LAK on r2SCAN geometries run on amorphous InGaZnO_x (In/Ga/Zn molar ratio 1/3/2), O atom (bonded to 1 Ga and 2 Zn; 3.19 Å from the defect) at an O vacancy holding one H (charge +1; as H on metal; the missing O was bonded to 1 In, 1 Ga and 2 Zn; nearest metals Ga at 1.8 Å, Zn at 1.9 Å, In at 2.4 Å, Zn at 2.6 Å and Ga at 3.6 Å) (remark: such values missed their lab check; a learned potential made the glass) finished: ¹⁷O quadrupolar coupling constant C_Q = 4.06 MHz
ωB97M-V//PBE0-D3(BJ) run on the gas-phase reaction Al(MeCp)(CH3)2 → Al(MeCp) + C2H6 (remark: not checked against measurements) finished: ΔH_298K of reaction = 51.2 kJ/mol
DFT (PBEsol) run on monolayer GeSe in the SnS structure, at -2% strain along the zigzag axis with the other axis held, in a form with no polar shift, on the polar form's lattice (remark: not checked against measurements) finished: relative energy (polar phase set to zero) = 29.19 meV per 4-atom cell
transition-state theory on HSE06-D3(BJ)//r2SCAN+rVV10 run on amorphous TiO2 with 4.1 OH per nm², reaction O-H* + MoO2Cl2 → O-MoO2Cl* + HCl at a full inhibitor layer of bis(dimethylamino)dimethylsilane (bound by SiMe2(NMe2)2 + H* → SiC4H12N* + C2H7N; 2.0 per nm²), less one molecule per cell,, 1.46 nm² cell, gas at 10 Pa (remark: not checked against measurements; one patch of a glass that a learned potential made; with estimated vibrations) finished: log10 of the site-normalized net reaction rate in s⁻¹ at 250 °C, with competing channels neglected = 3.1, log10 of the site-normalized net reaction rate in s⁻¹ at 400 °C, with competing channels neglected = 2.4, log10 of the site-normalized net reaction rate in s⁻¹ at 550 °C, with competing channels neglected = 1.9